DFT (LDA) run on Mg3ZnCd2S4Se2 (space group P1) (remark: doubtful: it includes the strain energy of another functional's geometry) finished: mixing energy relative to Mg2CdS2Se and Zn2CdS2Se in the Cmc21 structure = 4.032 meV atom⁻¹